DFT results

Calculations on 2H-tungsten diselenide (space group P63/mmc, No. 194) (ε_[11-20] = +1%, uniaxial) with CHGNet 0.3.0+D3(BJ) (machine-learned potential) yield a lowest optical-branch frequency at the BZ center (negative for an imaginary mode) of 15.78 cm-1.